Computed values

non-crystalline In–Ga–Zn oxide with [In]:[Ga]:[Zn] = 2:3:1, Ga atom (bonded to 5 O at 1.87 to 2.11 Å), defect-free, melt-quenched sample 8 / r2SCAN with semicore states (remark: such values missed their lab check; a learned potential made the glass) / C_Q (e²qQ/h) of ⁷¹Ga -19.9 MHz
amorphous SiO2 with 2.1 OSiMe3 and 2.1 OH per nm², one impact of a neutral 50 eV Ar atom, incident along the normal, on a line that passes 1.65 Å from H 1.5 Å above the top and 0.92 Å from O 1.2 Å below the top, slab at 0 K, depths below the host's highest atom, negative above it / r2SCAN molecular dynamics (remark: the total energy wasn't well conserved; one trajectory, not a mean; a learned potential made the glass) / projectile kinetic energy Ek at time 0.8 fs 50.01 eV / projectile kinetic energy Ek at time 5 fs 49.96 eV / projectile kinetic energy Ek at time 9.2 fs 49.68 eV / projectile kinetic energy Ek at time 13.4 fs 48.94 eV / projectile kinetic energy Ek at time 17.6 fs 48.05 eV / projectile kinetic energy Ek at time 21.9 fs 46.81 eV
fluorinated (-111) facet of m-HfO₂ carrying 18.3 F per square nanometre, reaction Hf* + 4 F* + N2H4(g) → Hf vacancy + HfF4(N2H4)(g) at a top Hf atom (originally bonded to 6 F; already out on the surface, 6.3 Å from its lattice site), 1.31 nm² supercell with the surface rebuilt / ωB97M-V//r2SCAN+rVV10 (remark: not checked against measurements; the surface has many rebuilt forms, and lower ones may exist; the surface is metastable, as it has a lower form) / overall ΔE per removed atom 1.48 eV
oxidation of the Ge-Ge bond in the GeH(GeH₃)(OH)-GeH₃ cluster (a model for germanium) by H₂O₂ in the presence of HCl in aqueous medium, microsolvated by 3 additional waters, 1 M etchant with its components preassociated, oxidation via a stepwise route / B3LYP-D4/C-PCM (remark: this method missed its lab check; ωB97M-V's barriers for Ge and SiGe are far above those from measured etch rates) / increase in Gibbs energy at 25 °C across the pair of points setting the barrier in ωB97M-V 100.2 kJ/mol
niobium (Nb) [Im-3m, no. 229], substitutional Ti on the Nb site at the 1/2⟨111⟩ edge dislocation, Burgers vector b = 1/2⟨111⟩, ξ = ⟨112⟩, glide on (110), linear defect density of 1 per 8.0 Å / PBEsol / shortest bond length of Ti at the dislocation core 2.52 Å / Loewdin partial charge of the titanium atom at the dislocation core 0.33 e / distance of the lowest-energy site from the dislocation core centre 0.7 Å / percentage excess in Voronoi volume at its preferred site in the pristine core -3.1 %
BN [F-43m], Mn on B's site, charge -1, spin 5/2, about Td symmetry, nucleus: Mn with 4 N at 1.86 Å, part of the defect and with the most spin / DD-PBE0 on HSE06 geometries / atomic spin population (Voronoi partitioning) 4.183 electrons
wurtzite GaN [P63mc], O on N's site next to interstitial F, charge 0, Cs symmetry, atom: the defect's O, with 3 Ga and 1 F as neighbours / r2SCAN / largest eigenvalue of the on-site force-constant matrix (all other atoms held fixed) 26.1 eV/Å² / middle eigenvalue of the on-site force-constant matrix with all other atoms held fixed 11.0 eV/Å² / on-site force constant along the softest direction (all other atoms fixed) 5.45 eV/Å²
single In adatom on the Os(0001) surface / transition-state theory on r2SCAN+rVV10 (remark: this method missed its lab check on barriers) / adatom hop rate per path along the easy diffusion direction at 25 °C 3.1e+10 s⁻¹ / adatom hop rate per path along the easy diffusion direction at 100 °C 6.6e+10 s⁻¹
amorphous In-Zn-O with In:Zn = 1:3, O atom (of a hydroxyl; neighbours Zn at 1.99 Å (which has 4 O), Zn at 1.99 Å (4 O), Zn at 1.99 Å (4 O); H at 1.033 Å; 1.03 Å from the defect) at interstitial H (charge +1; as a hydroxyl; nearest metals Zn at 2.4 Å, Zn at 2.4 Å, Zn at 2.5 Å, Zn at 2.5 Å and In at 3.0 Å) / LAK ΔSCF on r2SCAN geometries (remark: a learned potential made the glass; includes a lasting rearrangement of the glass; without the cell's charged background, about 0.2 eV higher per unit of positive charge) / O 1s core-level binding energy shift relative to the O average in the defect-free film 1.03 eV
amorphous In-Ga oxide (In:Ga = 1:2), Ga atom (bonded to 4 O; 3.97 Å from the defect) at an O vacancy holding one H (charge +1; as H on metal; the missing O was bonded to 1 In and 2 Ga; nearest metals Ga at 1.7 Å, In at 2.2 Å, Ga at 2.4 Å, In at 3.2 Å and Ga at 3.6 Å) / r2SCAN (remark: not checked against measurements; a learned potential made the glass; without the cell's charged background, about 0.2 eV higher per unit of positive charge; with the core hole its sign may differ) / ΔEB(Ga 1s, initial state) with respect to the pristine-film Ga average -0.01 eV / Ga 1s binding energy shift in the initial-state approximation, relative to the same atom without the defect 0.09 eV
fluorinated monoclinic HfO2(-111), with 18.3 F per nm², surface F atom (bonded to 2 Hf; 0.3 Å below the adsorbate-free surface's top heavy atom; one of 2 alike) beside intact adsorbed AlCl3, coverage 0.76 per nm² / HSE06 ΔSCF on r2SCAN+rVV10 geometries (remark: its lab check passed, but had no case like this; the surface is metastable, as it has a lower form; a bond of the surface opens) / F 1s core-level binding energy (CLBE, from the surface's pre-adsorption vacuum level, aligned to one measured peak) 692.36 eV
short-circuited Ru(0001)/wurtzite AlN(0001)/Ru(0001) capacitor, 8 cation planes thick, hcp Ru strained to fit the film, abrupt single-domain model, with 1/3 N removed for each outermost cation at its top interface, polarized toward the top interface / LDA on r2SCAN+rVV10 geometries (remark: the same calculation in HSE06 missed its lab check; a band edge may be pinned at the Fermi level) / Schottky barrier for electrons ΦBn (P away from the contact) 2.53 eV / electron SBH at the interface on the head side of the polarization vector 0.23 eV / hole Schottky barrier height with polarization pointing away from the interface 1.71 eV / hole SBH at the interface on the head side of the polarization vector 4.01 eV
second transition state in the aqueous cleavage of the Si-Si bond of SiF3-Si(GeH3)3 (a cluster model of SiGe) by water, 3 further explicit waters, in pure water, associative path; at this point: Si-Si breaks / ωB97M-V/SMD//B3LYP-D4 / Wiberg bond order between the central Si and the leaving Si 0.20 / charge of the central Si in Knizia's intrinsic atomic orbital scheme 2.03 e / IAO charge on the leaving Si -0.38 e
Ce-doped polar orthorhombic HfO₂ (Pca2₁) with Ce on 12.5% of cation sites, polar-phase (001) in-plane lattice, ε∥ = +2%, this phase in its lowest-energy epitaxial orientation, single quasirandom Hf₂₈Ce₄O₆₄ supercell / LDA (remark: not checked against measurements) / energy difference from the polar Pca2_1 film, E − E_film(Pca2_1) -12.4 meV per formula unit
tetragonal (P42/nmc) ZrO₂ co-doped with 3.12 at.% Ga and 3.12 at.% V (cation basis), 0 GPa, Zr₃₀GaVO₆₄ quasirandom supercell, single configuration / r2SCAN+rVV10 (remark: not checked against measurements) / orientationally averaged ε∞ 5.13
non-crystalline In–Ga–Zn oxide with [In]:[Ga]:[Zn] = 3:1:1, Zn atom (neighbours O at 1.84, 1.93, 1.94 and 2.10 Å; nearest metal Ga at 2.89 Å; 2.39 Å from the defect) at an O vacancy (charge +2; the missing O was bonded to 1 In, 1 Ga and 1 Zn; nearest metals In at 2.1 Å, Ga at 2.1 Å, Zn at 2.4 Å, In at 3.2 Å and Ga at 3.3 Å) / LAK ΔSCF on r2SCAN geometries (remark: not checked against measurements; a learned potential made the glass; without the cell's charged background, about 0.2 eV higher per unit of positive charge) / Zn 2p core-level binding energy shift relative to the Zn average in the defect-free film 0.14 eV